{"formula": "La3P2Se", "sg": "#71", "case": "on the lattice of La3P2S", "xc": "r²SCAN", "average distance from each atom to its closest neighbor [angstrom]": 2.966, "average distance from the Se site to its 6 nearest neighbors [angstrom]": 3.052}
{"formula": "Ti2WCu", "sg": "#123", "case": "on the lattice of Ti2WAl", "xc": "r²SCAN", "electron-phonon resistivity at 300 K [μΩ cm]": 37.9}
{"formula": "Ta3MoAsP3", "sg": "#38", "xc": "r²SCAN", "density of states within about 0.2 eV of the Fermi energy [states/eV per atom]": 0.364}
{"formula": "TlAgSe", "sg": "P4/nmm", "xc": "PET-MAD-S 1.6 (machine-learned potential)", "min. optical phonon freq. at Γ (imag. as negative) [cm^-1]": 27.01}